DFT results

At the PBEsol on r2SCAN+rVV10 geometries level, a short-circuited W(110)/wurtzite Al0.67Sc0.33N(0001)/W(110) capacitor (8 cation planes thick, ordered alloy with zigzag chains of the rarer cation, bcc W strained to fit the film, abrupt single-domain model, with 1/3 N added for each outermost cation at its top interface) (remark: not checked against measurements) shows a ΔΦ_Bn (mean of top and bottom interfaces, up minus down polarization) of -0.07 eV and an areal energy difference ΔE/A (polarised up minus polarised down) of -0.72 J/m².